the reaction Rh(hfac)(CO)2* + O* → Rh(CO)2* + CF3C(O)2CHC(CF3)O* on Rh(100) (hfac: hexafluoroacetylacetonate) was studied in optB88-vdW//rev-vdW-DF2 (remark: this method puts whole depositions too far uphill), where its reaction energy (each species adsorbed separately) equals 0.77 eV.
Within r2SCAN+rVV10//rev-vdW-DF2, the reaction N2H4* → 2 NH2* on Ir(111) precovered with 1.9 (Cp) per nm² (1.61 nm² cell) (remark: not checked against measurements; the layer rearranges into a lower form than its reference; the layer has a lower arrangement that the search missed) is found to have a reaction energy (each species adsorbed separately) of -1.04 eV.